Computed values

Crystal & Space group & Case & Theory & Volume [Å³/atom] \\
\hline
tetragonal ordered Sr0.5Ca0.5H2 & #129 & 2 + 2 superlattice & PET-OMat-S+D3(BJ) (machine-learned potential) & 14.6 \\
TaNbCN & P3m1 & 4 + 4 superlattice & MACE-MPA-0 (machine-learned potential) & 11.3 \\
YTaSi2 & Pmc21 & - & MACE-MPA-0 (machine-learned potential) & 18.0 \\
SbAsS2I2 & Pmc21 & 2 + 2 superlattice & r2SCAN+D3(BJ) & 28.9 \\
orthorhombic HfGeSi & #22 & - & PET-OMat-S (machine-learned potential) & 17.1 \\
tetragonal SnGeSi4 & #119 & 1 + 1 superlattice & DFT-PBEsol & 22.6 \\
WSiC2 & I-42d & - & PET-OMAD-S (machine-learned potential) & 11.6 \\
trigonal In2AlGaPAs3 & #156 & 3 + 3 superlattice & PET-MAD-S 1.6 (machine-learned potential) & 24.9 \\
tetragonal NbW & #123 & 3 + 3 superlattice & MACE-MPA-0 (machine-learned potential) & 17.1 \\
trigonal Cd2SiGeN4 & #156 & 2 + 2 superlattice & PET-MAD-S 1.6 (machine-learned potential) & 12.8 \\
orthorhombic PtAu & #67 & 4 + 4 superlattice & MACE-MPA-0 (machine-learned potential) & 17.0 \\
hexagonal CoPd & #187 & - & EAM (force field) & 13.2 \\